Simulation summary

- Sr3LiIn2 in P2/m: hybrid DFT (HSE06) volume 34.8 Å³ per atom
- HfZrTaS6, Br substituting for S (next to 1 Hf and 2 Zr) in a sheet, 1 in 18: DFT (PBEsol) (remark: doubtful: this method may have relaxed the cell to another structure than the given one) density of states within about 0.4 eV of the Fermi level 0.401 states/eV per atom
- ScAgZn2 in Fm-3m: SOGGA11 density of states within about 0.4 eV of the Fermi level 0.438 states/eV per atom
- LiAlTe2 in I-42d, (110) surface, 20.2 Å film: DFT (LDA) ionization energy 5.87 eV
- Zr3IrCoNiAl3 in P3, neutral Ir-on-Zr antisite, 27-atom cell: DFT (LDA) density of states within about 0.4 eV of the Fermi level 0.601 states/eV per atom
- Cs2GeBr3Cl2I in Cm: PET-OMat-S (machine-learned potential) shear modulus (Hill average) 3.98 GPa, Young's modulus (Hill average) 10.16 GPa, highest zone-centre vibration of the computed cell 269.4 cm⁻¹, energy of mixing from Cs2GeCl5I and Cs2GeBr5I in the I4mm structure 2.018 meV/atom, Poisson's ratio (Hill average) 0.277, longitudinal speed of sound in a polycrystal 1.858 km/s
- TiNb2Ge6 in C222, Sn atom occupying a Ge lattice site (next to 5 Ge, 2 Nb and 3 Ti), 1 out of 24: DFT (r2SCAN) density of states within about 0.4 eV of the Fermi level 0.317 states/eV per atom
- Fe3Pt2Ni5(1 1 0) slab in P4/mmm, 5.5 Å slab: hybrid DFT (HSE06) magnetic moment 1.52 μB per atom
- NbPdCu4 in F-43m, neutral Cu antisite on the Nb site, relative to the pure elements, supercell of 24 atoms: DFT (PBEsol) formation energy 0.88 eV
- HfZrMoIr(1 1 0) slab in F-43m, 6.9 Å slab: DFT (LDA) work function 4.17 eV
- SrPtIn4(1 1 0) slab in Cmcm, 4.4 Å slab: hybrid DFT (HSE06) (remark: doubtful: it includes the strain energy of another functional's geometry) surface energy 0.82 J/m²
- PdAgF4, (100) film, about 11 Å thick ({110} on the underlying tetragonal axes): OFR2 calculated band gap 0.00 eV
- YFe2Ga2C in P4/mmm, Zr atom occupying an Y lattice site, 1 out of 4: DFT (PBEsol) substitution energy 0.52 eV
- UFe2CSi in Cmcm: DFT (PBEsol) density of states within about 0.2 eV of the Fermi level 1.248 states/eV per atom, spin polarisation near the Fermi level 18.31 %, largest spin moment on one atom 0.652 μB
- Ag3AsO4 in P-43n, W atom occupying an As lattice site, 1 out of 4: PET-MAD-S 1.6 (machine-learned potential) substitution energy -2.65 eV
- Nb2Ru3In in P4/mmm, neutral Nb antisite on the In site, relative to the pure elements, supercell of 24 atoms: BEEF-vdW (remark: doubtful: it includes the strain energy of another functional's geometry) formation energy 0.37 eV
- Ca2PbBr6 in C2/m: HSE06+D3 calculated band gap 4.36 eV
- Cs2SiH2F4(0 1 0) slab in C2/m, 5.9 Å slab: DFT (r2SCAN) ionization energy 5.57 eV
- Sc3Zr3MnAs2 in P31m, Ta atom occupying a Zr lattice site, 1 out of 9: BEEF-vdW density of states within about 0.4 eV of the Fermi level 1.076 states/eV per atom
- Ga7AlP2As6 in R3m, Si substituting for Ga (site 6 of 7), 1 in 21: DFT (PBEsol) (remark: doubtful: it relaxed to a cell whose proportions differ from the given one's by over 8%) substitution energy 1.33 eV
- A15 Mo3Si, W atom occupying a Mo lattice site, 1 out of 24: DFT (PBEsol) substitution energy 0.34 eV
- InBi2Te4 in R-3m, 2D form, 2L: SCAN+rVV10 work function 4.74 eV
- Sr8Ag(1 0 0) slab in I4/mmm, 13.7 Å slab: hybrid DFT (HSE06) calculated band gap 0.00 eV
- Ga2SbAs in Cmmm: hybrid DFT (HSE06) (remark: doubtful: it includes the strain energy of another functional's geometry) energy of mixing from GaAs and GaSb in the P42/mnm structure 19.89 meV/atom
- Zr3NbCu2 in P4/mmm, Sc atom occupying a Nb lattice site, 1 out of 4: DFT (PBEsol) density of states within about 0.4 eV of the Fermi level 1.053 states/eV per atom
- Au3Sn2Sb(0 0 1) slab in C2/c, 9.5 Å slab: DFT (r2SCAN) mean distance to the nearest neighbour 2.717 Å, distance between the film's outermost nuclei 8.315 Å, shortest distance between two atoms 2.621 Å
- Nb4VIr5(1 1 0) slab in P4/mmm, 6.0 Å slab: DFT (r2SCAN) surface energy 2.92 J/m²
- La3BiSe2(10-10) slab in P-3m1, 11.4 Å slab: r2SCAN+D3(BJ)-ATM calculated band gap 0.00 eV
- Zr5Si2As in Fmmm, neutral N interstitial, simulation box of 32 atoms: DFT (LDA) density of states within about 0.4 eV of the Fermi level 0.732 states/eV per atom
- Ge11Si in C2: hybrid DFT (HSE06) calculated widest gap near the Fermi level 0.786 eV, calculated gap between filled and empty levels 0.786 eV
- L12 Ni3Sn in Pm-3m, Ru atom occupying a Sn lattice site, 1 out of 8: hybrid DFT (HSE06) (remark: doubtful) substitution energy -1.03 eV
- BaC2(0 1 0) slab in C2/c, 4.7 Å slab: optB88-vdW calculated smallest direct gap 2.721 eV